DFT results

ZnF2(110) with a single ZnF2 unit added, reaction Zn* + 2 F* + SiBr4(g) → ZnFBr(g) + SiFBr3(g) at the added Zn atom (originally bonded to 5 F), 1.65 nm² cell | ωB97M-V//r2SCAN+rVV10 (remark: r2SCAN+rVV10 missed its lab check on which materials etch) | energy of the overall reaction per atom removed 1.00 eV
amorphous Al2O3 with 7.2 OH groups/nm², N atom (bonded to 2 C and Ta; one of 3 alike) of intact adsorbed Ta(NtBu)(NEt2)3, coverage 0.45 per nm² | r2SCAN ΔSCF on r2SCAN+rVV10 geometries (remark: not checked against measurements; one small patch, and a learned potential made the glass; the surface is metastable, as it has a lower form; at best metastable, as a reacted form is lower) | ΔBE N 1s (ref. N bonded to 2 C and Ta in gaseous Ta(NtBu)(NEt2)3) -0.65 eV | initial-state part of the N 1s shift (relative to N bonded to 2 C and Ta in gaseous Ta(NtBu)(NEt2)3) -0.05 eV | final-state (screening) part of the N 1s shift (relative to N bonded to 2 C and Ta in gaseous Ta(NtBu)(NEt2)3) -0.60 eV
Rh at the Σ5 (310)[001] symmetric tilt grain boundary in fcc Cu, substituting for Cu 1.6 Å from the boundary plane, one solute atom per 0.81 nm² | r2SCAN (remark: this method missed its lab check) | E_seg relative to a substitutional site in bulk Cu (negative if bound) 0.03 eV
amorphous ternary oxide containing indium and zinc in a mole ratio of 2 to 1, In atom (bonded to 5 O; 3.88 Å from the defect) at an O vacancy holding two H (charge +2; as one H on metal and a hydroxyl; the missing O was bonded to 4 In; nearest metals In at 1.9 Å, In at 2.0 Å, In at 2.4 Å, In at 2.6 Å and In at 3.3 Å) | r2SCAN (remark: not checked against measurements; a learned potential made the glass; includes a lasting rearrangement of the glass; without the cell's charged background, about 0.2 eV higher per unit of positive charge; with the core hole its sign may differ) | In 1s BE shift (initial state only) vs. mean In BE of the defect-free film 0.27 eV | initial-state indium 1s core-electron binding energy minus that of the same atom without the defect 0.31 eV
monoclinic HfO2, defect pair of O-site S and Hf-site Ti, charge -1, spin 1/2, on the O site with 3 Hf at a mean 2.08 Å, about C1 symmetry, nucleus: Ti with 5 O at 1.91 to 2.20 Å and 1 S at 2.31 Å, part of the defect and with the most spin | HSE06 (remark: transition-metal guests' couplings missed their lab check; the orbital term is left out, and may be large) | A_dip(⁴⁷Ti) (A∥ = A_iso + 2A_dip) 16.7 MHz
a Se vacancy with added 2 H near the interface of amorphous Al2O3 on monolayer WSe2, 1.6 Å into the monolayer WSe2 from interface 1 | r2SCAN+rVV10 (remark: one site in one model; includes a wider rearrangement of the stack; not checked against measurements) | binding energy (positive if bound) relative to 2 separate atoms of interstitial H 0.4 Å into the amorphous Al2O3 (Fermi level at the VBM of monolayer WSe2) -0.35 eV | binding energy (positive if bound) relative to 2 separate atoms of interstitial H 0.4 Å into the amorphous Al2O3 (Fermi level at mid-gap of monolayer WSe2) 0.12 eV | binding energy (positive if bound) relative to 2 separate atoms of interstitial H 0.4 Å into the amorphous Al2O3 (Fermi level at the CBM of monolayer WSe2) 1.18 eV
4H-SiC (space group P63mc), F on C's site next to Ge on Si's site, 4H polytype, charge -1, C1 symmetry | r2SCAN | F–Si bond length at the defect 1.631 angstrom | total spin moment m_spin 0 μB
Al(C2H5)3 adsorbate on the Al3Sc(111) slab with mixed Al–Sc termination and a pre-existing adlayer of 5.2 C2H5 units per nm², 1.16 nm² cell | rev-vdW-DF2 | longest aluminum-carbon bond length in the adsorbate 1.99 angstrom | r(C–C) within the adsorbate 1.54 angstrom
Ga2O3 in the amorphous state, O atom (neighbours Ga at 1.85 Å (which has 4 O), Ga at 1.91 Å (5 O), Ga at 1.96 Å (5 O); 2.31 Å from the defect) at an O vacancy (charge +2; the missing O was bonded to 4 Ga; nearest metals Ga at 2.1 Å, Ga at 2.2 Å, Ga at 2.3 Å, Ga at 2.5 Å and Ga at 3.4 Å), 1 eV broadening, energy scale calibrated to ZnO's measured peak | r2SCAN with half a core hole (remark: such values missed their lab check; a learned potential made the glass) | O K-edge absorption onset at a cross section of 0.25 Mb 532.73 eV | O K-edge XAS centroid (528–548 eV) 539.27 eV | O K-edge XANES peak energy (peak 1 of 4) 535.3 eV | energy of the 2nd of 4 maxima in the oxygen K-edge X-ray absorption spectrum 537.0 eV | energy of the 3rd of 4 peaks in the O K-edge XAS spectrum 539.8 eV | X-ray absorption peak energy Ep (O K edge, 4th of 4 peaks) 542.0 eV
N_O+H near the a-SiO2/a-InGaZnO4 interface (model 2), 3.5 Å into the amorphous InGaZnO4 from interface 2 | HSE06 (remark: one site in one model; includes a wider rearrangement of the stack; not checked against measurements) | detachment energy of hydrogen as a free atom when the Fermi level lies at midgap of amorphous InGaZnO4 4.18 eV
sinoite (N2OSi2), Au interstitial migration, path: the lowest for long-range travel along one line, charge -1 | PBEsol (remark: a rival form or path lies close; not checked against measurements) | lowest principal value of the elastic dipole difference, saddle point minus orientation-averaged ground state (positive = expansive) -2.6 eV | middle eigenvalue of ΔP = P_saddle − ⟨P_ground state⟩, with ⟨ ⟩ the average over orientations (positive for lattice expansion) 1.5 eV | highest principal value of the activation elastic dipole tensor (saddle point minus orientation-averaged ground state, positive for expansion) 6.9 eV
amorphous ternary oxide containing indium and zinc in a mole ratio of 1 to 5, O atom (bonded to 1 In and 3 Zn; 3.60 Å from the defect) at interstitial H (charge +1; as a hydroxyl; nearest metals Zn at 2.2 Å, Zn at 2.3 Å, Zn at 2.5 Å, Zn at 2.8 Å and Zn at 2.9 Å) | HSE06 on r2SCAN geometries (remark: such values missed their lab check; a learned potential made the glass) | ¹⁷O quadrupolar coupling constant C_Q 1.70 MHz
F-substituted TiO2-terminated tetragonal SrTiO3(001), initially bare, with 5.0 O per nm² each swapped for 2 F, 1.21 nm² cell | r2SCAN+rVV10 (remark: a rebuilt layer, which a real surface needn't reach; the slab may be too thin) | mean QTAIM (Bader) atomic charge in the starting surface, surface Sr subsequently bonded to 1 added F 1.62 e | q_Sr from Bader analysis, averaged over surface Sr with 1 bonded added F, after modification 1.63 e | pre-modification average Sr–O back-bond distance (bonds that remain unbroken) at surface Sr sites that bind 1 added F 2.696 angstrom | post-modification average Sr–O back-bond distance (unbroken bonds) at surface Sr sites with 1 added F 2.717 angstrom
vacuum-separated Hf0.5Zr0.5O2 (001) slab containing 6 cation planes and constructed from the antipolar orthorhombic structure (space group Pbca), indexed on a 10.0 × 5.2 × 5.1 Å cell, Hf and Zr in alternate planes, bare, doped with 2 N for O and 1 O vacancy per 53 Å² cell, dopants in the outermost cation layer | PBEsol on r2SCAN+rVV10 geometries (remark: not checked against measurements; includes a lasting rearrangement of the host) | reaction energy for N doping by NH3 with H2O given off 2.234 eV per N | ΔE_vac(doped) − ΔE_vac(undoped) with ΔE_vac taken as dopant-side face minus far face 0.28 eV
amorphous ternary oxide containing gallium and zinc in a mole ratio of 2 to 1, O atom (bonded to 2 Ga and 1 Zn; 2.96 Å from the defect) at an O vacancy holding one H (charge +1; as H on metal; the missing O was bonded to 3 Ga; nearest metals Ga at 1.8 Å, Ga at 1.9 Å, Ga at 2.9 Å, Ga at 3.5 Å and Zn at 3.5 Å) | r2SCAN (remark: such values missed their lab check; a learned potential made the glass) | ¹⁷O quadrupolar coupling constant C_Q -4.82 MHz | EFG tensor asymmetry 0.87
an uncharged 180° domain wall in an SnS-type monolayer of Ge2STe (Ge and S above, Ge and Te below), started between two rows, two walls per 6 cells | LDA (remark: not checked against measurements; the wall may be at a saddle, and functionals differ widely) | DW energy EDW (negative if the striped state is preferred) 48.75 meV/Å | maximum polar displacement between domain walls normalized to the single-domain value 0.88
SiTi (space group Pnma, No. 62), vacancy-assisted Cr migration, on Ti's site, paired with a vacancy of Ti, axes b < c < a, rich limits set by the pure elements or spontaneous vacancies, ignoring other compounds | optB86b-vdW on r2SCAN geometries (remark: the same calculation in r2SCAN missed its lab check; diffusion in real samples may be far faster) | Q with thermal equilibrium vacancies (Ti-rich limit) 6.11 eV | Q with thermal equilibrium vacancies (Si-rich limit) 4.56 eV
AlN, defect pair of Al-site Li and Al-site Y, charge -1, spin 1/2, about Cs symmetry, nucleus: N with 3 Al at 1.82 to 1.84 Å and 1 Li at 1.95 Å, 3.08 Å from the atom with the most spin, mean of 2 alike | r2SCAN on HSE06 geometries | integrated spin magnetization in the atom's Voronoi volume 0.083 electrons
clean aluminum (111) surface, ordered monolayer of the phosphonic acid C12H27O3P (R-PO(OH)2 → RPO3* + H2, R = dodecyl), 4.84 molecules per nm², 1 per cell | rev-vdW-DF2 (remark: this kind of calculation missed its lab check; such changes were mostly too negative; a thicker slab binds a little more weakly; the molecules pull a cation off the surface, and may etch it) | coating-induced work function change -1.80 eV
amorphous ternary oxide containing gallium and zinc in a mole ratio of 5 to 1, Ga atom (bonded to 4 O; 3.81 Å from the defect) at an O vacancy with two H 2.7 and 4.2 Å away (charge +2; as one H on metal and a hydroxyl; the missing O was bonded to 3 Ga; the metals nearest to the vacant site are Ga at 2.0 Å, Ga at 2.1 Å, Ga at 2.4 Å, Ga at 2.8 Å and Ga at 3.4 Å) | HSE06 on r2SCAN geometries (remark: such values missed their lab check; a learned potential made the glass) | ⁷¹Ga quadrupole coupling constant (C_Q) 6.5 MHz
gas-phase abstraction SiH(N(CH3)2)3 + Br → SiH(N(CH2)(CH3))(N(CH3)2)2 + HBr | ωB97M-V//ωB97X-D3(BJ) | heat of reaction ΔH at 298 K 20.3 kJ mol⁻¹ | molar Gibbs energy change on reaction at 100 °C and a pressure of 1 bar 6.6 kJ mol⁻¹ | molar Gibbs energy change on reaction at 200 °C and a pressure of 1 bar 2.5 kJ mol⁻¹ | molar Gibbs energy change on reaction at 300 °C and a pressure of 1 bar -1.7 kJ mol⁻¹ | molar Gibbs energy change on reaction at 400 °C and a pressure of 1 bar -6.0 kJ mol⁻¹
TMS-functionalized α-cristobalite SiO2(101) with 2.4 O-TMS and 2.4 OH per nm², surface Si atom (bonded to O and 2 C; 1.4 Å below the adsorbate-free surface's top heavy atom) beside reacted atomic H (turned into CH4 (with CH3 from the slab, with no bond to the surface)), coverage 0.61 per nm² | r2SCAN+rVV10 (remark: one of several forms of this termination; other products may be lower) | length of the Si–O bond 1.66 angstrom | length of the Si–C bond 1.87 angstrom
polar orthorhombic (Pca21) HfO2 with Sc on 6.25% of the cation sites and compensating vacancies on 1.56% of the O sites, clamped to the polar phase's (111) plane at -1% biaxial strain, in its own lowest orientation, one quasi-random Hf30Sc2O63 cell | LDA (remark: not checked against measurements) | ΔE relative to the polar Pca2_1 film -0.6 meV per formula unit
amorphous In-Zn oxide (In:Zn = 1:2), In atom (with a share of the trapped electrons; neighbours O at 2.08, 2.09 and 2.15 Å; nearest metal In at 2.66 Å; 3.97 Å from the defect) at interstitial H (charge -1; as a hydroxyl; nearest metals Zn at 2.4 Å, Zn at 2.5 Å, In at 2.9 Å, Zn at 3.0 Å and In at 3.1 Å) | r2SCAN ΔSCF (remark: not checked against measurements; a learned potential made the glass; it may ionize in a larger cell; metals trap two of the electrons, and in HSE06 such forms are almost never as stable as charge +1; includes a lasting rearrangement of the glass; without the cell's charged background, about 0.2 eV higher per unit of positive charge) | ΔEB(In 3d) with respect to the pristine-film In average -0.14 eV
MgO, Mg-site Hg, charge +1, spin 1/2, about D4h symmetry, nucleus: Mg with 6 O at 2.05 to 2.10 Å, 4.26 Å from the atom with the most spin, mean of 4 alike | DD-PBE0 on HSE06 geometries | magnesium-25 quadrupole coupling constant eQV_zz/h 0.93 MHz | integrated spin magnetization in the atom's Voronoi volume 0.006 electrons
tetragonal O3PbTi, Ti-site Sc, with the pure elements as reservoirs | r2SCAN with HSE06 band edges (remark: not checked against measurements) | energy of defect formation with the Fermi level at the gap centre -0.06 eV | defect charge state q (EF at midgap) -1 e
the aqueous cleavage of the Si-N bond of Si(SiH3)2(NH2)-NHSiH3 (a cluster model of silicon-rich nitride) by HF, 3 further explicit waters, etchant at 1 mol/L, associative path | ωB97M-V/SMD//B3LYP-D4 (remark: this method missed its lab check; probably overstates the barrier, as another protonated group would leave first; a lower path may exist; ωB97M-V's Si-N barriers are far below those from measured etch rates) | largest free energy barrier at 25 °C measured from the reactants or any preceding minimum 71.9 kJ mol⁻¹ | per-bond log10 TST rate (rate in s⁻¹) for 1 M etchant at T = 25 °C 0.2 | per-bond log_10(k_TST/L mol⁻¹ s⁻¹) at 25 °C in the dilute limit 6.0
wurtzite ZnO (space group P63mc), Ni on Zn's site, charge 0, spin 1, about Cs symmetry, nucleus: O with 3 Zn at 1.96 to 1.97 Å and 1 Ni at 1.99 Å, 1.99 Å from the atom with the most spin | DD-PBE0 on HSE06 geometries (remark: rough, as it's sensitive to the k-mesh) | isotropic hyperfine parameter a for ¹⁷O -1.20 MHz | anisotropic ¹⁷O hyperfine coupling constant b (A∥ = a + 2b) 1.20 MHz
hydrogen-terminated diamond(100) (2×1), a single H on every dimer atom, after 4.0 HF per nm² have adsorbed, 1.01 nm² cell | HSE06//r2SCAN+rVV10 (remark: a rebuilt layer, which a real surface needn't reach; r2SCAN+rVV10 missed its lab check on level shifts) | change in vacuum level on surface modification, aligned to the potential in the slab interior 0.86 eV
polar orthorhombic (Pca21) ZrO2 with Sn on 6.25% of the cation sites, clamped to the polar phase's (001) plane at 0% biaxial strain, in its own lowest orientation, one quasi-random Zr30Sn2O64 cell | HSE06 on r2SCAN+rVV10 geometries (remark: not checked against measurements) | theoretical E_gap (counting any defect levels) 5.30 eV
β-Si3N4(0001) with 6.0 NH2/nm² and 6.0 NH/nm², band of the scissor of NH2 bonded to Si (one mode per cell) at the reacting site after the step N-HfCl2(NH2)* + NH3 → N-HfCl(NH2)2* + HCl (earlier: HfCl4 binds at N-H and loses Cl as HCl, then NH3 replaces the grafted group's Cl with NH2, releasing HCl), 1.5 nm² cell | r2SCAN+rVV10 (remark: not checked against measurements; the product may have lower forms) | integrated IR absorption intensity per cell, polarised along the surface normal 22 km/mol
amorphous mixed oxide of indium, gallium and zinc in the atomic proportions 1:3:6, Ga atom (bonded to 4 O; 2.93 Å from the defect) at interstitial H (charge -1; as H on metal; nearest metals Ga at 1.6 Å, Ga at 2.0 Å, Ga at 2.9 Å, In at 3.0 Å and Zn at 3.3 Å) | r2SCAN (remark: such values missed their lab check; a learned potential made the glass; usually not the lowest form at this charge) | ⁷¹Ga quadrupole coupling constant (C_Q) -6.7 MHz | EFG tensor asymmetry 0.79